Relaxed structures from a DFT study of interstitial H near the interface of amorphous Al2O3 on bixbyite In2O3(001)

They can include metastable forms and reference structures, such as a clean host or a free molecule. Learned potentials proposed many of the starting structures, and made any amorphous part.

A periodic cell (Al44HIn48O138, net moment 1 μB), relaxed in r2SCAN:
231
Lattice="10.1571 0 0 0 10.1571 0 0 0 26.5713" pbc="T T T"
O 6.554 4.003 0.138
O 1.962 4.523 0.199
O 3.875 9.413 0.335
In 2.653 7.718 0.926
In 0.098 4.937 1.031
In 7.884 2.664 1.146
In 7.598 7.712 1.141
In 0.211 9.794 1.075
In 2.712 2.796 1.189
In 5.309 5.391 1.19
In 5.271 0.53 1.258
O 9.313 1.21 2.102
O 1.188 6.409 2.128
O 6.31 9.066 2.131
O 4.202 4.003 2.226
O 3.994 6.759 2.302
O 1.72 9.127 2.41
O 3.65 1.319 2.533
O 8.762 4.122 2.48
O 6.765 6.294 2.502
O 9.069 8.625 2.465
O 6.498 1.705 2.631
O 1.378 3.611 2.647
In 7.826 0.094 3.327
In 2.653 5.22 3.301
In 0.483 7.734 3.647
In 5.508 7.723 3.65
In 9.986 2.663 3.674
In 4.911 2.656 3.756
In 2.659 0.135 3.978
In 7.788 5.206 4.042
O 4.004 8.702 4.745
O 1.351 1.692 4.828
O 6.441 3.66 4.822
O 9.104 6.791 4.798
O 6.787 9.167 4.848
O 8.745 1.254 4.866
O 3.655 4.124 4.902
O 1.733 6.336 4.874
O 6.319 6.421 5.227
O 1.25 9.096 5.206
O 4.095 1.315 5.272
O 9.21 4.017 5.256
In 0.156 0.485 6.219
In 2.688 2.693 6.222
In 7.78 2.683 6.223
In 5.222 4.885 6.233
In 0.158 5.572 6.219
In 2.675 7.764 6.209
In 7.755 7.764 6.204
In 5.232 9.95 6.197
O 6.338 1.351 7.176
O 1.273 4.04 7.207
O 4.105 6.43 7.196
O 9.185 9.109 7.173
O 3.644 9.197 7.538
O 1.72 1.273 7.581
O 9.12 1.721 7.642
O 6.805 4.118 7.557
O 8.736 6.354 7.552
O 1.341 6.809 7.645
O 6.415 8.74 7.62
O 4.028 3.654 7.671
In 7.756 0.159 8.398
In 2.69 5.239 8.433
In 4.868 7.79 8.748
In 0.504 2.699 8.761
In 5.581 2.701 8.772
In 9.956 7.783 8.757
In 2.688 0.165 9.102
In 7.774 5.247 9.09
O 6.425 6.831 9.84
O 6.803 1.284 9.938
O 4.022 1.739 9.931
O 9.127 3.67 9.869
O 1.336 8.76 9.885
O 8.73 9.216 9.936
O 1.721 4.13 9.987
O 3.641 6.383 9.967
O 6.374 4.07 10.307
O 9.201 6.439 10.332
O 4.098 9.156 10.315
O 1.261 1.367 10.357
In 5.204 0.54 11.322
In 2.686 2.69 11.346
In 7.8 2.721 11.275
In 0.152 4.889 11.304
In 5.262 5.619 11.284
In 2.69 7.828 11.298
In 7.737 7.799 11.282
In 0.128 10.001 11.302
O 4.144 4.051 12.175
O 6.293 9.145 12.231
O 1.246 6.44 12.343
O 9.195 1.383 12.377
O 6.433 1.829 12.624
O 8.77 4.13 12.648
O 6.814 6.377 12.617
O 9.107 8.774 12.648
O 4.039 6.893 12.689
O 1.694 9.204 12.661
O 1.379 3.664 12.767
O 3.632 1.328 12.851
In 7.687 0.15 13.422
In 2.746 5.288 13.394
In 4.944 2.775 13.838
In 0.42 7.753 13.807
In 10.002 2.749 13.927
In 5.52 7.768 13.934
In 7.899 5.332 14.164
In 2.561 0.096 14.278
O 3.911 4.335 14.83
O 8.946 7 14.898
O 6.987 8.986 14.875
O 4.165 9.086 15.008
O 1.08 1.448 15.102
O 6.746 3.601 15.072
O 8.694 1.146 15.198
O 5.813 1.29 15.181
O 2.133 6.317 15.244
O 6.141 6.186 15.276
O 9.383 4.192 15.358
O 1.122 8.939 15.44
Al 7.272 2.03 15.782
Al 8.004 8.097 15.936
Al 4.779 0.207 16.068
Al 10.15 0.202 16.101
Al 6.022 4.748 16.241
O 3.354 1.219 16.307
Al 3.113 4.986 16.297
O 1.663 3.923 16.437
Al 0.103 4.803 16.745
Al 1.73 7.361 16.662
Al 1.919 2.135 16.766
O 9.139 9.08 16.915
O 4.652 4.104 17.162
O 0.194 6.53 17.246
O 7.055 7.647 17.349
O 7.478 4.89 17.379
O 0.622 1.111 17.546
O 7.339 2.104 17.547
O 5.649 9.991 17.523
O 3.046 6.256 17.594
O 1.451 8.575 17.994
O 9.808 3.957 18.339
Al 9.854 8.13 18.334
Al 8.027 3.507 18.426
Al 7.474 6.324 18.384
O 2.425 2.824 18.526
Al 5.877 8.436 18.477
Al 4.151 3.232 18.601
Al 6.538 0.877 18.704
O 4.194 8.222 18.946
O 5.958 6.506 19.232
Al 0.74 0.706 19.281
Al 3.796 6.419 19.303
Al 2.587 8.757 19.306
O 5.007 1.828 19.387
O 8.785 6.97 19.422
Al 1.087 3.589 19.478
O 6.836 9.436 19.569
O 9.738 9.515 19.622
O 6.88 3.918 19.693
O 4.2 4.59 19.715
O 2.436 0.282 19.778
O 7.71 1.472 20.026
O 2.196 7.251 20.119
O 0.291 2.163 20.209
H 9.004 4.325 20.625
O 1.814 4.72 20.631
Al 5.897 5.292 20.605
Al 8.227 9.872 20.66
Al 3.934 1.005 20.777
Al 6.484 2.567 20.915
O 4.39 6.364 21.194
Al 8.512 6.831 21.236
O 3.094 2.426 21.534
Al 3.619 4.213 21.496
Al 1.567 6.309 21.462
Al 9.307 2.305 21.623
O 5.553 1.209 21.736
O 7.268 5.715 21.678
O 5.437 3.934 21.785
O 7.858 8.409 21.793
O 3.733 9.486 21.771
O 9.151 0.559 22.031
O 10.009 6.188 21.965
O 7.765 2.968 22.103
Al 4.008 7.73 22.225
O 0.214 3.39 22.595
O 2.365 7.307 22.756
Al 1.899 2.802 22.928
O 1.475 0.935 22.95
Al 6.899 4.217 23.096
O 2.796 4.473 23.067
Al 2.926 10.142 23.194
Al 10.144 0.057 23.401
Al 9.947 4.982 23.376
Al 6.93 8.31 23.354
Al 5.717 1.179 23.485
O 5.214 7.764 23.528
O 0.109 8.546 23.932
O 6.892 10.026 23.995
O 4.094 0.907 24.122
O 8.415 4.689 24.126
O 6.105 5.4 24.145
O 6.153 2.728 24.166
O 7.95 7.377 24.418
O 0.879 5.841 24.501
Al 1.748 7.638 24.487
O 2.515 9.285 24.622
O 1.706 3.004 24.7
O 9.48 1.018 24.792
Al 4.85 6.364 24.911
Al 2.422 4.783 25.036
Al 7.489 5.795 25.245
Al 7.915 0.336 25.395
O 3.143 6.767 25.35
Al 9.448 7.765 25.388
Al 0.463 2.179 25.614
Al 5.326 3.215 25.642
O 4.215 4.593 25.552
Al 3.22 0.415 25.748
O 6.056 6.738 26.281
O 0.884 8.034 26.299
O 8.609 9.128 26.315
O 4.231 1.952 26.439
O 6.924 1.169 26.52
O 8.803 6.322 26.515
O 1.583 1.083 26.558
O 9.588 3.18 26.565

A periodic cell (Al44HIn48O138, charge +1), relaxed in r2SCAN:
231
Lattice="10.1571 0 0 0 10.1571 0 0 0 26.5713" pbc="T T T"
O 6.51 4.062 0.111
O 1.958 4.537 0.261
O 3.877 9.476 0.346
In 2.665 7.78 0.955
In 7.875 2.714 1.127
In 0.086 4.975 1.087
In 0.211 9.846 1.076
In 2.706 2.809 1.235
In 7.606 7.765 1.155
In 5.283 0.581 1.258
In 5.343 5.449 1.256
O 9.311 1.259 2.092
O 1.196 6.455 2.142
O 6.309 9.11 2.135
O 4.204 4.046 2.228
O 4.002 6.806 2.33
O 1.719 9.183 2.414
O 3.657 1.353 2.545
O 8.739 4.152 2.486
O 6.788 6.351 2.527
O 9.074 8.675 2.474
O 6.501 1.756 2.625
O 1.367 3.652 2.677
In 7.823 0.138 3.329
In 2.655 5.261 3.318
In 9.976 2.691 3.685
In 0.479 7.776 3.658
In 5.514 7.774 3.671
In 4.914 2.692 3.767
In 2.66 0.17 3.994
In 7.788 5.239 4.065
O 1.346 1.719 4.835
O 6.44 3.693 4.831
O 9.103 6.824 4.806
O 3.999 8.738 4.76
O 8.741 1.285 4.87
O 3.653 4.154 4.907
O 1.728 6.37 4.885
O 6.787 9.205 4.856
O 6.314 6.453 5.239
O 1.248 9.125 5.213
O 4.094 1.349 5.28
O 9.205 4.045 5.264
In 0.151 0.51 6.224
In 2.681 2.72 6.226
In 7.774 2.709 6.231
In 5.216 4.914 6.242
In 0.155 5.599 6.224
In 2.669 7.791 6.218
In 7.751 7.793 6.211
In 5.225 9.979 6.208
O 6.333 1.375 7.183
O 1.264 4.062 7.213
O 4.096 6.453 7.205
O 9.181 9.133 7.181
O 3.639 9.219 7.549
O 1.714 1.295 7.587
O 9.111 1.741 7.647
O 6.795 4.138 7.563
O 8.728 6.374 7.557
O 6.408 8.763 7.629
O 4.019 3.676 7.676
O 1.337 6.831 7.654
In 7.75 0.178 8.399
In 2.68 5.256 8.434
In 0.496 2.715 8.762
In 5.567 2.717 8.77
In 4.86 7.807 8.751
In 9.946 7.798 8.757
In 2.673 0.178 9.106
In 7.765 5.261 9.09
O 6.411 6.839 9.843
O 6.788 1.293 9.943
O 4.012 1.75 9.935
O 9.115 3.68 9.874
O 1.323 8.768 9.896
O 8.717 9.229 9.942
O 1.714 4.143 9.992
O 3.631 6.391 9.975
O 6.361 4.079 10.311
O 9.192 6.451 10.337
O 4.08 9.163 10.325
O 1.247 1.377 10.365
In 5.194 0.545 11.314
In 2.676 2.697 11.342
In 7.779 2.727 11.267
In 0.141 4.898 11.296
In 5.247 5.624 11.282
In 2.675 7.825 11.297
In 7.725 7.806 11.272
In 0.113 10.005 11.298
O 4.137 4.054 12.191
O 6.276 9.146 12.234
O 9.173 1.383 12.377
O 1.227 6.439 12.362
O 6.423 1.83 12.632
O 8.752 4.135 12.646
O 6.804 6.386 12.615
O 4.016 6.889 12.702
O 9.088 8.78 12.656
O 1.669 9.192 12.669
O 1.362 3.661 12.763
O 3.619 1.321 12.852
In 7.669 0.147 13.415
In 2.727 5.283 13.398
In 4.926 2.771 13.834
In 0.391 7.754 13.808
In 9.972 2.748 13.889
In 5.516 7.771 13.915
In 7.894 5.34 14.149
In 2.571 0.063 14.254
O 3.807 4.258 14.851
O 8.926 7.001 14.916
O 6.967 8.998 14.888
O 4.156 9.062 15.015
O 1.07 1.442 15.07
O 6.753 3.601 15.075
O 8.688 1.14 15.21
O 5.789 1.292 15.192
O 9.424 4.195 15.348
O 6.11 6.182 15.256
O 2.095 6.272 15.286
O 1.119 8.928 15.462
Al 7.255 2.019 15.777
Al 7.982 8.104 15.947
Al 4.783 0.176 16.071
Al 10.124 0.182 16.092
Al 6.037 4.762 16.228
O 3.345 1.185 16.309
Al 3.093 4.997 16.316
Al 1.887 2.087 16.618
O 1.673 3.898 16.639
Al 1.717 7.369 16.685
Al 0.084 4.814 16.758
O 9.13 9.074 16.932
O 4.666 4.12 17.144
O 0.176 6.531 17.264
O 7.464 4.904 17.373
O 7.046 7.647 17.363
O 0.624 1.12 17.531
O 7.301 2.093 17.548
O 5.636 9.972 17.542
O 3.031 6.27 17.615
O 1.426 8.563 18.056
O 9.734 3.954 18.337
Al 7.974 3.508 18.404
Al 7.477 6.329 18.399
Al 9.833 8.087 18.351
Al 5.853 8.407 18.513
O 2.53 2.668 18.601
Al 4.306 3.262 18.6
Al 6.542 0.848 18.717
H 2.597 1.749 19.002
O 4.161 8.23 18.984
Al 0.622 0.654 19.258
Al 3.712 6.433 19.342
O 5.981 6.538 19.264
O 5.013 1.815 19.412
Al 0.995 3.591 19.41
O 8.793 6.94 19.442
Al 2.558 8.762 19.38
O 6.797 9.429 19.61
O 9.674 9.483 19.631
O 2.395 0.351 19.735
O 6.845 3.918 19.679
O 4.205 4.61 19.688
O 7.71 1.464 20.037
O 0.253 2.155 20.16
O 2.209 7.265 20.238
O 1.773 4.751 20.389
Al 5.914 5.338 20.632
Al 8.191 9.839 20.7
Al 4.003 1.008 20.861
Al 6.494 2.586 20.927
O 4.393 6.372 21.204
Al 8.565 6.805 21.267
Al 3.639 4.212 21.415
O 3.112 2.447 21.539
Al 9.27 2.278 21.603
Al 1.67 6.161 21.596
O 7.301 5.697 21.69
O 5.587 1.222 21.767
O 5.422 3.952 21.779
O 7.869 8.381 21.814
O 3.704 9.534 21.759
O 9.147 0.548 22.034
O 10.054 6.149 21.992
O 7.766 2.998 22.085
Al 3.998 7.756 22.224
O 0.159 3.405 22.518
O 2.549 4.689 22.742
Al 1.834 2.871 22.85
O 2.386 7.374 22.823
O 1.468 0.99 22.949
Al 6.927 4.247 23.104
Al 2.909 0.023 23.214
Al 10.147 0.089 23.422
Al 9.953 4.984 23.402
Al 6.939 8.312 23.379
Al 5.743 1.197 23.522
O 5.209 7.795 23.523
O 0.102 8.583 23.954
O 6.914 10.04 24.005
O 4.105 0.936 24.119
O 6.119 5.434 24.145
O 6.166 2.76 24.165
O 8.423 4.693 24.158
O 7.953 7.384 24.447
Al 1.748 7.71 24.526
O 1.674 3.159 24.617
O 0.856 5.891 24.552
O 2.493 9.359 24.656
O 9.492 1.077 24.794
Al 4.832 6.378 24.904
Al 2.348 4.894 25.148
O 4.134 4.605 25.347
Al 7.48 5.802 25.279
Al 7.935 0.371 25.404
O 3.128 6.814 25.418
Al 9.45 7.782 25.409
Al 0.476 2.271 25.591
Al 5.283 3.281 25.601
Al 3.228 0.481 25.762
O 6.023 6.752 26.29
O 0.882 8.084 26.322
O 8.616 9.162 26.32
O 4.228 2.016 26.434
O 1.598 1.181 26.533
O 6.934 1.206 26.517
O 8.793 6.352 26.55
O 9.589 3.247 26.559

A periodic cell (Al44HIn48O138, net moment 1 μB), relaxed in r2SCAN:
231
Lattice="10.1571 0 0 0 10.1571 0 0 0 26.5713" pbc="T T T"
O 6.517 4.078 0.083
O 1.974 4.523 0.262
O 3.898 9.49 0.326
In 2.688 7.793 0.958
In 7.888 2.72 1.112
In 0.102 4.973 1.101
In 0.227 9.857 1.071
In 5.305 0.589 1.245
In 2.723 2.803 1.245
In 7.629 7.773 1.15
In 5.373 5.459 1.267
O 9.324 1.268 2.072
O 1.218 6.464 2.127
O 6.326 9.115 2.119
O 4.223 4.048 2.213
O 4.024 6.811 2.321
O 1.738 9.191 2.395
O 3.677 1.351 2.531
O 8.746 4.155 2.471
O 6.816 6.361 2.518
O 9.095 8.684 2.458
O 6.518 1.766 2.603
O 1.376 3.662 2.669
In 7.837 0.143 3.324
In 2.675 5.267 3.318
In 9.988 2.692 3.684
In 0.492 7.778 3.653
In 5.53 7.782 3.671
In 4.932 2.693 3.763
In 2.676 0.171 3.99
In 7.802 5.24 4.064
O 4.008 8.74 4.749
O 1.36 1.718 4.819
O 6.455 3.694 4.821
O 9.114 6.826 4.793
O 6.799 9.209 4.845
O 8.754 1.286 4.859
O 3.668 4.153 4.895
O 1.738 6.371 4.874
O 6.325 6.454 5.228
O 1.258 9.125 5.198
O 4.109 1.351 5.267
O 9.218 4.044 5.252
In 0.162 0.506 6.218
In 2.692 2.718 6.22
In 7.785 2.709 6.228
In 5.227 4.916 6.237
In 0.166 5.597 6.219
In 2.679 7.792 6.213
In 7.762 7.793 6.205
In 5.234 9.98 6.206
O 6.341 1.375 7.179
O 1.272 4.058 7.203
O 4.105 6.453 7.197
O 9.192 9.13 7.174
O 8.737 6.368 7.547
O 3.648 9.22 7.541
O 1.722 1.291 7.576
O 9.118 1.738 7.638
O 6.801 4.135 7.555
O 1.347 6.829 7.646
O 6.418 8.76 7.621
O 4.026 3.675 7.667
In 7.758 0.176 8.394
In 2.688 5.252 8.428
In 4.869 7.804 8.743
In 9.954 7.792 8.75
In 0.502 2.712 8.753
In 5.57 2.712 8.764
In 2.678 0.173 9.097
In 7.771 5.255 9.081
O 6.415 6.831 9.836
O 6.791 1.283 9.946
O 4.017 1.743 9.932
O 9.117 3.672 9.868
O 1.327 8.764 9.89
O 8.719 9.224 9.937
O 1.721 4.138 9.987
O 3.639 6.382 9.972
O 6.366 4.07 10.306
O 9.194 6.448 10.332
O 4.086 9.154 10.32
O 1.25 1.372 10.357
In 5.197 0.535 11.308
In 2.68 2.69 11.333
In 7.779 2.718 11.261
In 0.142 4.89 11.282
In 5.249 5.613 11.272
In 2.677 7.815 11.285
In 7.722 7.801 11.259
In 0.113 10.003 11.283
O 4.147 4.042 12.192
O 6.271 9.135 12.239
O 9.175 1.374 12.376
O 1.227 6.428 12.355
O 6.429 1.819 12.647
O 8.75 4.127 12.639
O 6.801 6.383 12.612
O 9.081 8.777 12.648
O 4.015 6.879 12.703
O 1.663 9.18 12.66
O 1.361 3.65 12.753
O 3.624 1.304 12.851
In 7.671 0.135 13.41
In 2.729 5.268 13.378
In 4.922 2.751 13.837
In 0.377 7.744 13.782
In 9.973 2.74 13.873
In 5.516 7.766 13.909
In 7.886 5.333 14.133
In 2.579 0.038 14.235
O 3.748 4.194 14.844
O 8.914 6.997 14.908
O 6.965 8.996 14.898
O 4.149 9.04 15.028
O 1.078 1.421 15.054
O 6.75 3.592 15.089
O 8.693 1.133 15.215
O 5.78 1.274 15.222
O 6.09 6.168 15.249
O 9.415 4.186 15.336
O 2.104 6.256 15.273
O 1.111 8.906 15.45
Al 7.253 2.005 15.774
Al 7.987 8.103 15.952
Al 4.78 0.144 16.095
Al 10.129 0.176 16.079
Al 6.058 4.767 16.241
O 3.35 1.168 16.334
Al 3.068 4.968 16.299
Al 1.891 2.073 16.586
O 1.648 3.874 16.637
Al 1.691 7.358 16.649
Al 0.071 4.813 16.738
O 9.139 9.078 16.936
O 4.667 4.131 17.128
O 0.145 6.537 17.234
O 7.478 4.901 17.385
O 7.064 7.627 17.367
O 0.638 1.12 17.519
O 7.298 2.071 17.549
O 2.907 6.194 17.629
O 5.595 9.909 17.586
O 1.462 8.554 18.031
O 9.735 3.961 18.327
Al 7.983 3.489 18.395
Al 7.582 6.339 18.402
Al 9.871 8.108 18.352
O 2.563 2.686 18.598
Al 4.341 3.249 18.578
Al 5.854 8.315 18.578
Al 6.542 0.809 18.711
H 2.625 1.764 18.988
O 4.147 8.059 19.007
Al 0.657 0.677 19.247
O 5.037 1.804 19.402
Al 1.038 3.633 19.353
Al 3.364 6.267 19.395
O 6.186 6.598 19.381
Al 2.602 8.768 19.353
O 8.895 6.949 19.452
O 6.808 9.415 19.622
O 9.707 9.51 19.614
O 2.441 0.36 19.707
O 6.873 3.899 19.681
O 4.272 4.59 19.673
O 7.74 1.453 20.028
O 0.309 2.193 20.138
O 1.841 4.933 20.173
O 2.112 7.372 20.3
Al 5.948 5.343 20.603
Al 8.221 9.832 20.686
Al 4.022 1.023 20.848
Al 6.526 2.576 20.921
O 4.304 6.292 21.211
Al 8.584 6.795 21.261
Al 3.733 4.252 21.438
O 3.145 2.486 21.514
Al 9.29 2.276 21.563
Al 1.668 6.192 21.627
O 7.329 5.679 21.707
O 3.728 9.535 21.741
O 5.604 1.227 21.758
O 5.475 3.955 21.785
O 7.905 8.377 21.807
O 9.188 0.548 22.009
O 10.066 6.131 21.998
O 7.794 2.981 22.083
Al 4.003 7.745 22.194
O 0.175 3.411 22.467
O 2.492 4.701 22.624
Al 1.846 2.879 22.808
O 2.411 7.385 22.85
O 1.503 0.996 22.92
Al 6.965 4.253 23.09
Al 2.936 0.016 23.202
Al 0.021 0.096 23.406
Al 9.979 4.967 23.404
Al 6.963 8.307 23.363
Al 5.769 1.198 23.512
O 5.233 7.782 23.475
O 0.119 8.59 23.941
O 6.939 10.038 23.986
O 4.129 0.936 24.101
O 6.145 5.429 24.139
O 6.19 2.76 24.152
O 8.45 4.683 24.16
O 7.97 7.378 24.436
O 0.883 5.889 24.541
Al 1.768 7.725 24.544
O 1.67 3.189 24.574
O 2.505 9.377 24.651
O 9.517 1.09 24.769
Al 4.848 6.37 24.889
Al 2.348 4.907 25.169
O 4.126 4.596 25.255
Al 7.497 5.796 25.282
Al 7.96 0.379 25.386
O 3.151 6.819 25.428
Al 9.463 7.787 25.397
Al 0.495 2.288 25.574
Al 5.291 3.295 25.572
Al 3.249 0.5 25.751
O 6.031 6.75 26.274
O 0.902 8.082 26.301
O 8.637 9.171 26.301
O 4.244 2.032 26.413
O 1.621 1.2 26.507
O 6.954 1.214 26.492
O 9.605 3.259 26.542
O 8.81 6.357 26.539

A periodic cell (Al44HIn48O138, charge -1), relaxed in r2SCAN:
231
Lattice="10.1571 0 0 0 10.1571 0 0 0 26.5713" pbc="T T T"
O 6.538 4.072 0.068
O 1.962 4.506 0.24
O 3.893 9.455 0.322
In 2.671 7.766 0.962
In 7.886 2.703 1.124
In 0.102 4.954 1.102
In 0.222 9.836 1.081
In 2.721 2.794 1.241
In 7.63 7.75 1.165
In 5.292 0.561 1.258
In 5.368 5.439 1.267
O 9.319 1.251 2.071
O 1.213 6.447 2.128
O 6.323 9.095 2.121
O 4.226 4.023 2.208
O 4.019 6.79 2.316
O 1.736 9.171 2.395
O 3.67 1.335 2.528
O 8.747 4.14 2.472
O 6.811 6.337 2.518
O 9.093 8.665 2.462
O 6.514 1.748 2.602
O 1.374 3.65 2.662
In 7.835 0.128 3.334
In 2.675 5.252 3.327
In 9.991 2.678 3.69
In 0.492 7.761 3.664
In 5.525 7.762 3.68
In 4.933 2.677 3.769
In 2.675 0.156 3.996
In 7.804 5.225 4.071
O 1.364 1.707 4.821
O 6.458 3.678 4.825
O 9.114 6.811 4.798
O 4.005 8.726 4.752
O 6.797 9.194 4.849
O 8.757 1.272 4.863
O 3.671 4.139 4.896
O 1.739 6.357 4.88
O 6.327 6.439 5.231
O 1.257 9.112 5.202
O 4.11 1.338 5.268
O 9.224 4.03 5.254
In 0.166 0.494 6.227
In 2.696 2.706 6.228
In 7.788 2.697 6.236
In 5.231 4.905 6.244
In 0.17 5.583 6.229
In 2.682 7.781 6.223
In 7.766 7.78 6.213
In 5.237 9.97 6.213
O 6.344 1.365 7.188
O 1.278 4.047 7.215
O 4.111 6.443 7.206
O 9.197 9.118 7.184
O 3.654 9.21 7.548
O 1.727 1.28 7.582
O 9.123 1.728 7.645
O 6.807 4.127 7.563
O 8.745 6.358 7.555
O 6.425 8.75 7.627
O 4.031 3.664 7.674
O 1.355 6.817 7.657
In 7.764 0.165 8.401
In 2.696 5.243 8.44
In 0.508 2.702 8.762
In 5.577 2.705 8.772
In 4.878 7.794 8.751
In 9.963 7.784 8.758
In 2.688 0.166 9.104
In 7.781 5.247 9.089
O 6.427 6.824 9.848
O 4.026 1.739 9.947
O 9.131 3.67 9.881
O 1.336 8.758 9.903
O 6.804 1.276 9.955
O 1.731 4.132 10.007
O 3.651 6.371 9.988
O 8.727 9.218 9.953
O 6.376 4.062 10.322
O 9.207 6.444 10.346
O 4.096 9.146 10.33
O 1.26 1.369 10.37
In 5.213 0.527 11.308
In 2.688 2.686 11.345
In 7.799 2.712 11.267
In 0.16 4.892 11.296
In 5.264 5.61 11.282
In 2.686 7.807 11.292
In 7.736 7.792 11.269
In 0.122 9.996 11.29
O 4.155 4.043 12.211
O 6.281 9.129 12.252
O 9.198 1.371 12.397
O 1.241 6.423 12.382
O 6.449 1.813 12.649
O 6.815 6.376 12.632
O 8.777 4.122 12.659
O 4.025 6.887 12.724
O 9.091 8.768 12.671
O 1.668 9.174 12.677
O 1.398 3.649 12.799
O 3.637 1.311 12.875
In 7.688 0.133 13.412
In 2.751 5.275 13.406
In 4.948 2.767 13.821
In 0.391 7.74 13.803
In 9.997 2.736 13.889
In 5.527 7.773 13.915
In 7.916 5.334 14.147
In 2.583 0.041 14.234
O 3.89 4.307 14.879
O 8.94 6.986 14.949
O 6.972 9.004 14.905
O 1.099 1.415 15.093
O 6.776 3.596 15.081
O 4.154 9.064 15.055
O 8.708 1.123 15.237
O 5.792 1.301 15.217
O 2.092 6.243 15.315
O 6.141 6.203 15.281
O 9.444 4.174 15.368
O 1.134 8.9 15.485
Al 7.273 2.011 15.778
Al 7.978 8.092 15.95
Al 4.783 0.19 16.09
Al 10.136 0.164 16.097
Al 6.013 4.752 16.198
Al 3.11 4.999 16.331
O 3.377 1.209 16.403
Al 1.894 2.071 16.632
O 1.7 3.886 16.662
Al 1.725 7.376 16.681
Al 0.112 4.811 16.756
O 9.136 9.056 16.944
O 4.677 4.112 17.17
O 0.199 6.521 17.29
O 7.448 4.899 17.367
O 7.048 7.654 17.38
O 0.627 1.105 17.544
O 7.319 2.082 17.557
O 3.062 6.279 17.624
O 5.652 9.973 17.551
O 1.429 8.556 18.075
O 9.736 3.948 18.334
Al 7.975 3.516 18.384
Al 7.458 6.317 18.392
Al 9.835 8.064 18.351
Al 5.856 8.416 18.508
O 2.524 2.655 18.636
Al 4.296 3.236 18.6
Al 6.56 0.841 18.72
H 2.587 1.732 19.025
O 4.175 8.241 19
Al 0.625 0.627 19.261
Al 3.76 6.428 19.339
O 5.953 6.51 19.251
O 5.024 1.802 19.423
Al 0.989 3.571 19.407
O 8.777 6.921 19.44
Al 2.564 8.744 19.392
O 6.8 9.416 19.619
O 9.676 9.457 19.643
O 2.396 0.332 19.749
O 6.859 3.898 19.68
O 4.204 4.586 19.696
O 7.718 1.44 20.052
O 0.25 2.131 20.157
O 2.235 7.241 20.241
O 1.756 4.733 20.383
Al 5.92 5.311 20.629
Al 8.194 9.818 20.707
Al 4.013 0.987 20.862
Al 6.497 2.565 20.925
O 4.414 6.354 21.209
Al 8.567 6.786 21.265
Al 3.648 4.188 21.413
O 3.12 2.427 21.538
Al 9.267 2.255 21.594
Al 1.675 6.136 21.591
O 7.307 5.675 21.678
O 5.594 1.2 21.769
O 5.428 3.928 21.775
O 7.87 8.36 21.814
O 3.71 9.514 21.755
O 9.15 0.527 22.036
O 10.056 6.13 21.983
O 7.768 2.979 22.083
Al 4 7.735 22.224
O 0.158 3.386 22.503
O 2.552 4.673 22.723
Al 1.833 2.852 22.837
O 2.386 7.357 22.815
O 1.473 0.969 22.93
Al 6.931 4.223 23.106
Al 2.913 0.003 23.208
Al 10.155 0.071 23.422
Al 9.952 4.962 23.397
Al 6.943 8.29 23.384
Al 5.75 1.175 23.524
O 5.213 7.786 23.516
O 0.101 8.562 23.938
O 6.925 10.022 24
O 4.109 0.915 24.106
O 8.423 4.669 24.149
O 6.124 5.423 24.122
O 6.168 2.744 24.152
O 7.959 7.352 24.436
O 0.862 5.863 24.53
Al 1.748 7.689 24.527
O 1.677 3.141 24.595
O 2.494 9.341 24.645
O 9.502 1.067 24.782
Al 4.835 6.347 24.9
Al 2.355 4.877 25.139
O 4.139 4.574 25.311
Al 7.474 5.769 25.292
Al 7.948 0.359 25.402
O 3.131 6.781 25.39
Al 9.45 7.759 25.404
Al 0.489 2.26 25.589
Al 5.294 3.262 25.598
Al 3.236 0.468 25.758
O 6.021 6.73 26.272
O 0.893 8.049 26.292
O 8.625 9.146 26.303
O 4.24 2 26.418
O 1.614 1.166 26.509
O 6.935 1.208 26.49
O 9.595 3.239 26.539
O 8.798 6.334 26.538
